Computed values

Formula & Theory & Calculated band gap [eV] \\
\hline
α-calcium tetraborate & r2SCAN+D4 & 6.42 \\